With PBEsol, we obtain for CuKF$_{6}$ (R-3) (remark: doubtful) an ε(0) of 8. With r2SCAN, we obtain for C$_{4}$H$_{12}$I$_{4}$N$_{2}$ (P-1) (at 8 GPa) an ε(0) of 9. Calculations on PbCaTe$_{2}$ (P4/mmm) with PBEsol (remark: doubtful) yield an ε(0) of 52. Calculations on Sr2LiO2I (R-3m) with PBEsol yield an ε(0) of 8. With PBEsol, we obtain for InAlP2 (P-4m2) (+3% uniaxial strain along [001], other dimensions held) an ε(0) of 13. Calculations on CaZnAs (C2/m) with PBEsol (remark: doubtful) yield an ε(0) of 20. With PBEsol, we obtain for PtNiCa$_{2}$O$_{6}$ (P-3m1) (remark: doubtful) an ε(0) of 23. Measurements on KN3 (I4/mcm) find a static permittivity of 6.9. Calculations on potassium azide (R-3m) with PBEsol yield an ε(0) of 4. With PBEsol, we obtain for MgCaSrH$_{6}$ (P3m1) an ε(0) of 37.